Calculations on hcp Re (22-41)[1-100] symmetric tilt grain boundary with DFT (PBEsol) (remark: not checked against measurements; a lower structure may exist; the work of separation may be too high; may not be converged) yield a work of separation (W_sep) of 5.72 J/m2.
Calculations on the (50-52) twin grain boundary in WC-structured WC with DFT (PBEsol) (remark: not checked against measurements) yield a work of separation (W_sep) of 4.72 J/m2.
Calculations on the Σ35 (513)[11-2] symmetric tilt grain boundary in CsCl-type IrAl with DFT (PBEsol) (remark: not checked against measurements) yield a work of separation (W_sep) of 3.37 J/m2.
With DFT (r2SCAN), we obtain for a (11-28) twin boundary in TaN with the WC structure (remark: not checked against measurements) a work of separation (W_sep) of 4.40 J/m2.
With DFT (PBEsol), we obtain for the symmetric Σ13 (320) [001] tilt boundary in face-centered cubic copper (remark: not checked against measurements) a work of separation (W_sep) of 3.16 J/m2.
With DFT (r2SCAN), we obtain for the Σ77 (8-23)[11-2] symmetric tilt grain boundary in CsCl-type RhAl (remark: not checked against measurements) a work of separation (W_sep) of 3.24 J/m2.
With DFT (PBEsol), we obtain for the Σ43 (761)[-111] symmetric tilt grain boundary in fcc Al (remark: not checked against measurements; the work of separation may be too high) a work of separation (W_sep) of 1.92 J/m2.
Calculations on the Σ15 (5-12)[11-2] symmetric tilt grain boundary in fluorite CoSi2 with DFT (r2SCAN) (remark: not checked against measurements; may include another fault beside the boundary; a lower structure may exist) yield a work of separation (W_sep) of 2.82 J/m2.
With DFT (PBEsol), we obtain for the bcc Mo(110) / 7.2 Cl atoms per nm² / hcp Ru(0001) junction (layers listed bottom to top, 14:15 commensurate supercell, up to 1.4% strain, close-packed directions misaligned by 11° between successive crystals) (remark: the same calculation in r2SCAN missed its lab check; an idealized interface; a lower structure may exist) a work of separation at the weakest cut of 2.33 J/m2.
Calculations on the Σ65 (11 3 0)[001] symmetric tilt grain boundary in bcc W with RPBE (remark: not checked against measurements) yield a work of separation (W_sep) of 4.83 J/m2.
With DFT (r2SCAN), we obtain for the fcc Ir(001)/O/fcc Ir(001) junction with 6.8 O atoms per nm² (stack order bottom → top, close-packed rows ∥) (remark: this method missed its lab check; an idealized interface) a work of separation at the weakest cut of 3.74 J/m2.
Calculations on the Σ67 (972)[-111] symmetrical tilt boundary in face-centered cubic rhodium with RPBE (remark: not checked against measurements) yield a work of separation (W_sep) of 2.98 J/m2.
Calculations on the Σ13 (431)[-111] symmetric tilt grain boundary in rock-salt MgO with DFT (r2SCAN) (remark: not checked against measurements) yield a work of separation (W_sep) of 1.85 J/m2.
With RPBE, we obtain for the Σ11 (110) twist grain boundary in bcc Mo (remark: not checked against measurements) a work of separation (W_sep) of 4.31 J/m2.
Calculations on the twin boundary on the (323) plane in C11b WSi2 with DFT (PBEsol) (remark: not checked against measurements) yield a work of separation (W_sep) of 3.90 J/m2.
With hybrid DFT (HSE06), we obtain for the Σ13 (510)[001] symmetric tilt grain boundary in diamond-cubic Ge (remark: not checked against measurements; may depend on the cell's size) a work of separation (W_sep) of 1.72 J/m2.
With DFT (r2SCAN), we obtain for the NiAl(110)/C/NiAl(110) sandwich (CsCl-type NiAl, 3.4 C atoms per nm²) (stack order bottom → top, close-packed rows ∥) (remark: this method missed its lab check; an idealized interface) a work of separation at the weakest cut of 3.19 J/m2.
With DFT (r2SCAN), we obtain for hcp Hf (22-43)[1-100] symmetric tilt grain boundary (remark: not checked against measurements) a work of separation (W_sep) of 3.41 J/m2.
With RPBE, we obtain for the (109) symmetric tilt grain boundary with tilt axis [010] in C11b MoSi2 (remark: not checked against measurements) a work of separation (W_sep) of 3.13 J/m2.
With DFT (r2SCAN), we obtain for the Σ41 (540)[001] symmetric tilt grain boundary in diamond-cubic Si (remark: not checked against measurements; may depend on the cell's size) a work of separation (W_sep) of 2.75 J/m2.
Calculations on the Σ7 (21-30)[0001] symmetric tilt grain boundary in AlB2-type TiB2 with RPBE (remark: not checked against measurements) yield a work of separation (W_sep) of 5.15 J/m2.
With hybrid DFT (HSE06), we obtain for m-HfO2 (103) twin boundary (remark: not checked against measurements; a lower structure may exist; may depend on the cell's size) a work of separation (W_sep) of 2.02 J/m2.
With DFT (PBEsol), we obtain for the Σ51 (772)[1-10] symmetric tilt grain boundary in bcc Ta (remark: not checked against measurements; may depend on the cell's size) a work of separation (W_sep) of 4.32 J/m2.
With RPBE, we obtain for the Σ3 (110)/(114)[1-10] asymmetric tilt grain boundary in rock-salt TiC (remark: not checked against measurements; may depend on the cell's size) a work of separation (W_sep) of 3.97 J/m2.